Computed values

AM05 run on nickel disilicide (I4/mmm) finished: density of states at the Fermi level = 0.573 states/eV per atom, mean Fermi velocity = 6.329 10⁵ m/s, shear modulus (Hill average) = 20.70 GPa, Young's modulus (Hill average) = 59.46 GPa, energy relative to the fluorite structure = 354.0 meV/atom, Poisson's ratio (Hill average) = 0.436